crystal; symmetry; case; functional; remark; core-level Se 3d binding-energy shift (relative to the perfect crystal) [eV]
2H-WSe2; P63/mmc; O on Se's site next to interstitial H, 2H polytype, at the measured lattice, charge -1, atom: Se with 3 W at 2.52 Å, 3.3 Å from the defect; HSE06 ΔSCF on r2SCAN geometries; such values missed their lab check, which had only other elements; -0.58